Simulation summary

With rev-vdW-DF2, we obtain for Ni(CH2CHCH2)2 on the Al/Ni-terminated (110) surface of NiAl at an initial CH2CHCH2 coverage of 2.1 nm⁻² (0.94 nm² cell) a shortest bond from adsorbate Ni to surface Ni of 2.42 angstrom, a minimum adsorbate–surface Ni–Al distance of 2.56 angstrom, a minimum adsorbate–surface C–Al distance of 2.08 angstrom, a length of the longest Ni-C bond within the adsorbed species of 2.21 angstrom and a d_max(C-C) within the adsorbate of 1.51 angstrom.